DFT results

Calculations on cubic In2O3 (Ia-3) doped with 1.9×10²¹ cm⁻³ Br (4.17% of the O sites) (periodic array of neutral dopants, at the undoped r2SCAN lattice, no spin-orbit coupling) with r²SCAN (remark: the same calculation in HSE06 missed its lab check) yield a height of the Fermi level above the valence band top of 3.357 eV, an optical band gap widening of 1.735 eV, an electron effective mass from the plasma frequency of 0.468 m_0 and a Drude plasma frequency of 2.37 eV.